Simulation summary

* VRh<sub>7</sub> [No. 187], lattice parameters set to VCo<sub>7</sub> values: DFT-r2SCAN density of states N(E) averaged over approximately E<sub>F</sub> ± 0.2 eV 0.821 states/eV per atom, VRH shear modulus G 262.6 GPa, VRH Young's modulus 705.5 GPa, single-crystal elastic constant C11 1171 GPa, single-crystal elastic constant C12 570.4 GPa, single-crystal elastic constant C13 505.4 GPa
* Hg4ZnSe4Te [Imm2], -1% biaxial strain in the (001) plane: DFT-r2SCAN lattice parameter a 4.302 Å, b 4.327 Å, lattice parameter c 31.37 Å, density 7.458 g/cc, mean nearest-neighbour distance 2.638 Å, shortest Hg–neighbor distance in the first coordination shell 2.674 Å